1. amorphous SiO2 with 4.1 OH per nm², bis(ethylbenzene)molybdenum adsorbed on a full inhibitor layer of trimethoxy(propyl)silane (bound by Si(nPr)(OMe)3 + H* → SiC5H13O2* + CH4O; 2.8 per nm²), 1.45 nm² cell: rev-vdW-DF2//r²SCAN+rVV10 (remark: not checked against measurements; one patch of a glass that a learned potential made; the slab has a lower form) adsorption energy of the intact molecule, negative when bound -0.63 eV